DFT results

1. α′-Ag3In, +1% uniaxial strain along [111]: HSE06 hybrid DFT (remark: doubtful: the k-mesh, or the interpolation on it, may be too coarse) strain energy 0.729 meV per atom, uniaxial stress σ (positive in tension) 1.228 GPa
2. MgC2 (P42/mnm), +1.6% biaxial strain in the (110) plane: DFT-LDA strain energy 3.831 meV per atom, mean in-plane stress σ∥ (positive = tensile) 3.226 GPa
3. B2 RuAl (Pm-3m), -1% biaxial strain in the (110) plane: PET-MAD-S 1.6 (machine-learned potential) strain energy 3.336 meV per atom, mean in-plane stress σ∥ (positive = tensile) -4.149 GPa
4. chalcopyrite GeP2Zn (I-42d), +3.38% shear strain between [100] and [001]: DFT-LDA strain energy 4.768 meV per atom, shearing stress 2.327 GPa
5. MgO2Zn (R3m), -4.5% uniaxial strain along [11-20]: r2SCAN meta-GGA strain energy 10.76 meV per atom, uniaxial stress σ (positive in tension) -6.609 GPa
6. Cl2Pb (P21/m), +0.5% biaxial strain in the (100) plane: LAK strain energy 0.125 meV per atom, mean in-plane stress σ∥ (positive = tensile) 0.163 GPa
7. NaYRuH6 (F-43m), -0.8% biaxial strain in the (111) plane: vdW-DF-cx strain energy 0.572 meV per atom, mean in-plane stress σ∥ (positive = tensile) -1.230 GPa
8. As6Ga5In3P2 (R3m), +1.6% biaxial strain in the (0001) plane: r2SCAN meta-GGA strain energy 5.487 meV per atom, mean in-plane stress σ∥ (positive = tensile) 2.206 GPa
9. La4O12Ti3 (R-3), +2.25% biaxial strain in the (0001) plane, other dimensions held: r2SCAN meta-GGA strain energy 15.73 meV per atom, mean in-plane stress σ∥ (positive = tensile) 8.642 GPa
10. rock-salt InSe, +3% uniaxial strain along [001], other dimensions held: PET-OMAD-S (machine-learned potential) strain energy 5.162 meV per atom, uniaxial stress σ (positive in tension) 2.073 GPa
11. Cs2La2SSe3 (P3m1), +0.75% biaxial strain in the (0001) plane: r2SCAN meta-GGA strain energy 0.882 meV per atom, mean in-plane stress σ∥ (positive = tensile) 0.527 GPa
12. BaAl2SiSe6 (P1), +2.4% biaxial strain in the (010) plane, other dimensions held: MACE-MPA-0 (machine-learned potential) strain energy 5.905 meV per atom, mean in-plane stress σ∥ (positive = tensile) 1.333 GPa